Simulation summary

HSE12s run on BaGe4Rh6 (space group P-6m2), neutral missing rhodium atom (5-fold site), 33-atom supercell finished: density of states within about 0.4 eV of the Fermi energy = 0.294 states/eV per atom
GGA-PBEsol run on Al3Co6Ni2Pt (space group C2/m) finished: density of states within about 0.4 eV of the Fermi energy = 1.122 states/eV per atom, spin polarization near the Fermi level = -52.87 %, maximum local spin moment = 1.275 μB
HISS run on B4RuU (space group Cmmm), (010) surface, 14.0 Å thick film finished: calculated band gap = 0.00 eV
SG4 run on BrF6HgP, indium incorporated on the mercury sublattice in a sheet, 25% In doping finished: calculated maximum gap around the Fermi energy = 2.486 eV, calculated electronic gap between occupied and empty levels = 0.000 eV